Calculated properties

Calculations on helium trapped by the oxygen vacancy in IrO2 (P42/mnm) (He coordination: 5 O + 2 Ir) with r2SCAN+rVV10 on rescaled r2SCAN geometries (remark: not checked against measurements) yield a ZPE-uncorrected E_bind(He_i–vacancy) with attraction taken as positive of 0.14 eV and a He–vacancy binding energy (relative to interstitial He, positive for attraction, with r2SCAN ZPE correction) of 0.14 eV.